Calculated properties

NaCl-type ErS, under uniaxial strain of +1.2% in the [001] direction by DFT-PBE (remark: not the ground state) -> near-Fermi-level density of states (DOS, window half-width ≈ 0.2 eV) 3.631 states/eV per atom, avg. Fermi velocity v_F 0.602 10⁵ m/s, near-E_F spin polarization -94.28 %, maximum atom-resolved spin moment 2.299 Bohr magnetons, energy relative to the unstrained structure 1.589 meV/atom, tension-positive uniaxial stress 2.013 GPa
WC-type TaC by DFT (r2SCAN) -> near-Fermi-level density of states (DOS, window half-width ≈ 0.2 eV) 0.778 states/eV per atom, avg. Fermi velocity v_F 3.850 10⁵ m/s
TaN (space group P63/mmc, #194) by DFT (LDA) -> near-Fermi-level density of states (DOS, window half-width ≈ 0.2 eV) 0.176 states/eV per atom, avg. Fermi velocity v_F 4.126 10⁵ m/s
ordered Ba0.5Sr0.5Si2 (space group P2/m, #10), -0.75% isotropic strain within the (010) plane by DFT (LDA) -> near-Fermi-level density of states (DOS, window half-width ≈ 0.2 eV) 0.277 states/eV per atom, energy relative to the unstrained structure 0.947 meV/atom, average in-plane stress (tensile positive) -0.896 GPa
ordered W0.5Mo0.5N (space group Pmm2, #25), under uniaxial strain of +2% in the [100] direction by DFT (r2SCAN) (remark: doubtful: the average over energy may be far from the value at the Fermi level itself, and can even change the other way) -> near-Fermi-level density of states (DOS, window half-width ≈ 0.2 eV) 0.525 states/eV per atom
Ti2CoCu (space group Pm, #6) by DFT-PBE -> near-Fermi-level density of states (DOS, window half-width ≈ 0.2 eV) 0.935 states/eV per atom, avg. Fermi velocity v_F 2.323 10⁵ m/s
TiAl4 (space group R-3m) by LAK -> near-Fermi-level density of states (DOS, window half-width ≈ 0.2 eV) 0.474 states/eV per atom
TiMoN2 (space group P-6m2, #187), -1% isotropic strain within the (10-10) plane by DFT (r2SCAN) -> near-Fermi-level density of states (DOS, window half-width ≈ 0.2 eV) 0.302 states/eV per atom, avg. Fermi velocity v_F 2.233 10⁵ m/s
In2GaBSb4 (space group R3m, #160) by DFT-PBE -> near-Fermi-level density of states (DOS, window half-width ≈ 0.2 eV) 0.109 states/eV per atom
RuMo2Si6 (space group P-3m1), on the lattice of RuCo2Si6 by DFT-PBEsol -> near-Fermi-level density of states (DOS, window half-width ≈ 0.2 eV) 0.646 states/eV per atom
rammelsbergite (NiAs2), biaxially strained by +1.6% in the (001) plane, cell otherwise fixed by LDA+SOC -> near-Fermi-level density of states (DOS, window half-width ≈ 0.2 eV) 0.420 states/eV per atom
WSiC2 (space group Pmn21), +1.5% biaxial strain in the (010) plane by DFT-PBEsol -> near-Fermi-level density of states (DOS, window half-width ≈ 0.2 eV) 0.452 states/eV per atom, energy relative to the unstrained structure 5.642 meV/atom, average in-plane stress (tensile positive) 5.412 GPa
B2 RuAl (space group Pm-3m, #221) by DFT-PBE -> near-Fermi-level density of states (DOS, window half-width ≈ 0.2 eV) 0.813 states/eV per atom, avg. Fermi velocity v_F 5.455 10⁵ m/s, unscreened plasma energy averaged over polarisation directions 7.648 eV, (ρλ)_avg over directions 5.698 10⁻¹⁶ Ω m²
TiSSe, sheet by DFT (r2SCAN) -> near-Fermi-level density of states (DOS, window half-width ≈ 0.2 eV) 0.203 states/eV per atom
HfW (space group R-3m, #166) by DFT-PBEsol -> near-Fermi-level density of states (DOS, window half-width ≈ 0.2 eV) 1.297 states/eV per atom, avg. Fermi velocity v_F 4.779 10⁵ m/s, energy per atom referenced to the P4/mmm structure 90.01 meV/atom
FePtAs (space group P-62m, #189), -1.2% isotropic strain within the (0001) plane by DFT-PBE -> near-Fermi-level density of states (DOS, window half-width ≈ 0.2 eV) 1.108 states/eV per atom, near-E_F spin polarization -63.94 %, maximum atom-resolved spin moment 2.652 Bohr magnetons, energy relative to the unstrained structure 2.695 meV/atom, average in-plane stress (tensile positive) -2.024 GPa
Mo3Ru6Co (space group P3m1), -1.5% biaxial strain in the (0001) plane by DFT-PBEsol -> near-Fermi-level density of states (DOS, window half-width ≈ 0.2 eV) 0.985 states/eV per atom, near-E_F spin polarization 1.29 %, maximum atom-resolved spin moment 1.277 Bohr magnetons, energy relative to the unstrained structure 12.00 meV/atom, average in-plane stress (tensile positive) -9.591 GPa
ScTaPd6 (space group P4/mmm), +1.5% uniaxial strain along [001] by PW91 (remark: doubtful) -> near-Fermi-level density of states (DOS, window half-width ≈ 0.2 eV) 0.238 states/eV per atom
TiS2 (space group P-3m1, #164), +1.5% isotropic strain within the (0001) plane by PBE+D3(BJ) (remark: doubtful) -> near-Fermi-level density of states (DOS, window half-width ≈ 0.2 eV) 0.153 states/eV per atom
TaSiGe2 (space group R3m, #160) by DFT-PBEsol -> near-Fermi-level density of states (DOS, window half-width ≈ 0.2 eV) 0.655 states/eV per atom, avg. Fermi velocity v_F 2.889 10⁵ m/s
Ni2MnGa (space group Fm-3m) by DFT-PBE -> near-Fermi-level density of states (DOS, window half-width ≈ 0.2 eV) 0.691 states/eV per atom, avg. Fermi velocity v_F 4.190 10⁵ m/s, near-E_F spin polarization -32.46 %, maximum atom-resolved spin moment 3.297 Bohr magnetons; vs measured: ordered moment = 2.74 μB (L2_1, for Mn, extrapolated to 0 K, polarised neutron scattering)
CdFeO2 (space group P4/mmm, #123) by rev-vdW-DF2 -> near-Fermi-level density of states (DOS, window half-width ≈ 0.2 eV) 0.556 states/eV per atom, avg. Fermi velocity v_F 3.287 10⁵ m/s, near-E_F spin polarization -65.04 %, G_Hill 45.06 GPa, Young's modulus (Voigt–Reuss–Hill average) 121.0 GPa, maximum atom-resolved spin moment 2.891 Bohr magnetons
HfZrW2Mo2 (space group Imm2, #44), pressure: 3 GPa by rev-vdW-DF2 -> near-Fermi-level density of states (DOS, window half-width ≈ 0.2 eV) 0.484 states/eV per atom
Ni2NF (space group R3m, #160) by DFT-PBEsol -> near-Fermi-level density of states (DOS, window half-width ≈ 0.2 eV) 0.815 states/eV per atom, avg. Fermi velocity v_F 1.833 10⁵ m/s, near-E_F spin polarization -33.72 %, maximum atom-resolved spin moment 0.469 Bohr magnetons